(110)-oriented tetragonal Ca2YAg surface (space group P4mm), t_film = 5.2 Å by DFT-r2SCAN → density of states within about 0.2 eV of the Fermi energy 0.907 states/eV per atom
Hf3RhAu2Al3 (space group P-62m) by MS-B86bl (remark: doubtful: it includes the strain energy of another functional's geometry) → formation energy from the elements -0.81 eV atom⁻¹
tetragonal BaMgAgGe2 (space group I-4m2), Si at the Ge position (Si_Ge), 1 out of 10 by PBEsol+D3(BJ) → density of states within about 0.4 eV of the Fermi energy 0.283 states/eV per atom
orthorhombic NaLiY2F8 (space group Cmcm), neutral interstitial Li (Li_i), 24-atom simulation cell, with respect to the elemental phases by TM (remark: doubtful: it includes the strain energy of another functional's geometry) → formation energy E_f 1.12 eV